Within HISS + transition-state theory with r2SCAN prefactors, H interstitial defect in amorphous InGaZnO₄, cooling rate = 3 K/ps (168-atom sample no. 3) (remark: a learned potential made the glass; the activation energy is too high, to judge by measurements) is found to have a log10 of the defect's diffusivity in cm²/s (charge +1, at 100 °C) of -17.6, a log10 of the defect's diffusivity in cm²/s (charge +1, at 200 °C) of -14.3, a log10 of the defect's diffusivity in cm²/s (charge +1, at 300 °C) of -12.1 and a log10 of the defect's diffusivity in cm²/s (charge +1, at 400 °C) of -10.6.